DFT results

[DFT (PBEsol)] Sr3P2As4I4 in P3m1: density of states within about 0.4 eV of the Fermi energy = 0.600 states/eV per atom
[WC] alpha-HFeO2, non-spin-polarized: density of states within about 0.4 eV of the Fermi energy = 0.787 states/eV per atom
[SCAN] Ba3HfNb2O9 in P4/mmm: density of states within about 0.4 eV of the Fermi energy = 0.174 states/eV per atom
[PBE+D3(BJ)] tetragonal La3In4Ge in I4/mcm, No. 140, biaxial ε∥ = -0.75%, (110) plane: density of states within about 0.4 eV of the Fermi energy = 0.572 states/eV per atom
[DFT (LDA)] tetragonal Ba3TaRu2O9 in P4/mmm, No. 123 (remark: not the ground state): density of states within about 0.4 eV of the Fermi energy = 0.554 states/eV per atom, spin polarization near EF = -2.74 %, maximum local spin moment = 0.296 Bohr magnetons
[optB86b-vdW] trigonal CuZnO2 in P3m1, No. 156: density of states within about 0.4 eV of the Fermi energy = 0.649 states/eV per atom
[DFT (PBEsol)] hexagonal Rh6B2Sn5 in P-62m, No. 189, uniaxially strained by +0.8% along [11-20]: density of states within about 0.4 eV of the Fermi energy = 0.308 states/eV per atom, strain energy Es = 0.580 meV per atom, stress along the uniaxial loading direction (positive for tension) = 1.581 GPa
[DFT (r2SCAN)] tetragonal Cr5B3 in I4/mcm, No. 140, uniaxially strained by -3.6% along [001]: density of states within about 0.4 eV of the Fermi energy = 0.695 states/eV per atom